## AsSeI [P2_1/c, #14]
r2SCAN results
ΔHf: -0.19 eV/atom

## FeI2 [P-3m1]
revPBE+D3 results
remark: D3 may have made this false
unit cell dimension a: 3.954 angstrom
unit-cell parameter c: 6.511 angstrom
observed: a = 4.04, c = 6.74 Å (CdI2 type)